1. GaN, Fe interstitial, most favourable atomic arrangement for each defect charge: DD-r²SCAN (remark: not checked against measurements) trap level Et − Ev (3+/2+) 0.40 eV, pressure coefficient of ε(+3/+2) − EV -13 meV/GPa, d[EC − ε(+3/+2)]/dP 51 meV/GPa
2. c-BN, complex formed by a B vacancy and C at the B position, most favourable atomic arrangement for each defect charge: r²SCAN (remark: not checked against measurements) trap level Et − Ev (-/2-) 2.45 eV, pressure coefficient of ε(-1/-2) − EV 7 meV/GPa, d[EC − ε(-1/-2)]/dP -3 meV/GPa
3. interstitial Pb in amorphous Si3N4, averaged over the lowest-energy site in each cell: PBEsol on r²SCAN geometries (remark: not checked against measurements; a learned potential made the glass; the guest binds to a flaw of the glass in some cells) trap level Et − Ev (2+/0) 1.04 eV
4. sapphire (Al2O3), C interstitial, M_tot = 1 μ_B at q = +1, M_tot = 0 μ_B at q = 0, metastable state at q = 0: r²SCAN (remark: one charge is never the lowest (negative U); this method missed its lab check) trap level Et − Ev (+/0) 3.50 eV, trap depth Ec − Et (+/0) 3.65 eV
5. Mo interstitial inside the layer of free-standing monolayer 2H-WSe2: r²SCAN+rVV10 (remark: the same atoms are lower as another defect; such values missed their lab check) trap level Et − Ev (+/0) 0.39 eV, trap depth Ec − Et (+/0) 1.31 eV, ε(+1/0) vs. vacuum -4.96 eV, trap level Et − Ev (0/-) 1.65 eV, trap depth Ec − Et (0/-) 0.06 eV, ε(0/-1) vs. vacuum -3.70 eV
6. monoclinic ZrO2 in P21/c, Pt on Zr's site, in its lowest form at each charge: HSE (remark: not checked against measurements) trap level Et − Ev (+/0) 0.87 eV, pressure coefficient of ε(+1/0) − EV -10 meV/GPa, d[EC − ε(+1/0)]/dP 6 meV/GPa
7. cuprite (Cu2O), Pt at the Cu position: G0W0 from r²SCAN + r²SCAN relaxation energies (remark: spin-orbit coupling matters here, and is left out; less sure for a partly filled d or f shell; not converged with the cell's size; not checked against measurements) trap level Et − Ev (0/-) 1.02 eV
8. beta-Si3N4 in P63/m, interstitial Si, net spin 1 μB at charge +1 and 0 μB at charge 0: HISS (remark: the spin is unsure; this method missed its lab check) trap level Et − Ev (+/0) 4.15 eV, trap depth Ec − Et (+/0) 2.48 eV
9. GaInZnO4 in R3m, No. 160, Ag at the Ga position: HSE (remark: less sure for a partly filled d or f shell; the host's gap may be too narrow) trap level Et − Ev (0/-) 1.74 eV, trap depth Ec − Et (0/-) 1.30 eV
10. 2H-MoSe2 in P6_3/mmc, No. 194, B at the Mo position: r²SCAN+rVV10 with HSE06 band edges (remark: not converged with the cell's size; a lower state may be missing; a charge may not be stable; this method missed its lab check) trap level Et − Ev (+/0) 0.06 eV, trap depth Ec − Et (+/0) 1.33 eV
11. interstitial Co in amorphous SiO2, averaged over the lowest-energy site in each cell: PBEsol on r²SCAN geometries (remark: not checked against measurements; a learned potential made the glass) trap level Et − Ev (2+/+) 1.49 eV
12. 2H-MoS2 in P63/mmc, Bi on Mo's site: G0W0 from r²SCAN + r²SCAN+rVV10 relaxation energies (remark: spin-orbit coupling matters here, and is left out; a charge may not be stable; not converged with the cell's size; not checked against measurements) trap level Et − Ev (-/2-) 1.15 eV
13. free-standing single layer of 1T-ZrSe2 with one adsorbed titanium atom: r²SCAN+rVV10 + spin-orbit coupling (remark: such values missed their lab check) trap level Et − Ev (2+/+) 0.10 eV, trap depth Ec − Et (2+/+) 0.59 eV, ε(+2/+1) vs. vacuum -5.73 eV, trap level Et − Ev (+/0) 0.48 eV, trap depth Ec − Et (+/0) 0.21 eV, ε(+1/0) vs. vacuum -5.35 eV
14. W monovacancy in 4% biaxially tensile-strained freestanding single-layer 2H-WS2: r²SCAN+rVV10 + spin-orbit coupling (remark: such values missed their lab check) trap level Et − Ev (0/-) 0.58 eV, trap depth Ec − Et (0/-) 0.40 eV, ε(0/-1) vs. vacuum -5.09 eV, trap level Et − Ev (-/2-) 1.50 eV, trap depth Ec − Et (-/2-) -0.52 eV, ε(-1/-2) vs. vacuum -4.17 eV
15. c-In2O3, S at the O position, most favourable atomic arrangement for each defect charge: r²SCAN (remark: not checked against measurements) trap level Et − Ev (2+/0) 0.77 eV, pressure coefficient of ε(+2/0) − EV -5 meV/GPa, d[EC − ε(+2/0)]/dP 39 meV/GPa
16. single Mo impurity in porous organosilicate glass (SiCOH) with methyl groups numbering two-thirds of the Si atoms, averaged over the lowest-energy site in each cell: HSE06 on r²SCAN geometries (remark: not checked against measurements; the glass is a bond-switching model) trap level Et − Ev (2+/+) 2.44 eV, trap level Et − Ev (+/0) 4.10 eV
17. CaF2 in Fm-3m, No. 225, Al at the Ca position: DD-RSH-CAM (remark: the host's gap may be too wide; this method missed its lab check) trap level Et − Ev (+/-) 10.99 eV, trap depth Ec − Et (+/-) 2.35 eV
18. Zn2SnO4 in P4122, Au on Zn's site, on the 4c site with 4 O neighbours at a mean 1.99 Å: r²SCAN with HSE06 band edges (remark: spin-orbit coupling matters here, and is left out; less sure for a partly filled d or f shell; the host's gap may be too narrow; this method missed its lab check) trap level Et − Ev (2+/+) 0.74 eV, trap depth Ec − Et (2+/+) 2.53 eV, trap level Et − Ev (+/0) 1.15 eV, trap depth Ec − Et (+/0) 2.12 eV, trap level Et − Ev (0/-) 2.15 eV, trap depth Ec − Et (0/-) 1.12 eV
19. 3C-SiC in F-43m, Ca on Si's site: r²SCAN with HSE06 band edges (remark: a charge may not be stable) trap level Et − Ev (-/2-) 1.95 eV, trap depth Ec − Et (-/2-) 0.28 eV
20. InAs, Mo interstitial: DD-RSH-CAM (remark: a lower state may be missing; spin-orbit coupling matters here, and is left out; less sure for a partly filled d or f shell; a charge may not be stable; this method missed its lab check) trap level Et − Ev (3+/2+) 0.01 eV, trap depth Ec − Et (3+/2+) 0.52 eV, trap level Et − Ev (2+/+) 0.20 eV, trap depth Ec − Et (2+/+) 0.33 eV
21. α-AlF3 in R-3c, W on Al's site: DD-RSH-CAM (remark: spin-orbit coupling matters here, and is left out; less sure for a partly filled d or f shell; the host's gap may be too wide) trap level Et − Ev (2+/+) 5.79 eV, trap depth Ec − Et (2+/+) 9.73 eV, trap level Et − Ev (+/0) 8.39 eV, trap depth Ec − Et (+/0) 7.12 eV, trap level Et − Ev (0/2-) 13.53 eV, trap depth Ec − Et (0/2-) 1.98 eV
22. 2H-MoTe2, In at the Mo position: HSE (remark: not converged with the cell's size; not checked against measurements) trap level Et − Ev (+/0) 0.18 eV, trap depth Ec − Et (+/0) 1.03 eV
23. monoclinic HfO2 in P21/c, Ag on Hf's site, net spin 1 μB at charge 0 and 0 μB at charge -1: HSE (remark: one charge is never the lowest (negative U)) trap level Et − Ev (0/-) 1.10 eV, trap depth Ec − Et (0/-) 4.62 eV
24. Al7GaN8 in Cm, No. 8, Zn interstitial, ordered alloy: r²SCAN with HSE06 band edges (remark: a charge may not be stable; a lower state may be missing; the host's gap may be too narrow) trap level Et − Ev (0/2-) 5.16 eV, trap depth Ec − Et (0/2-) 0.07 eV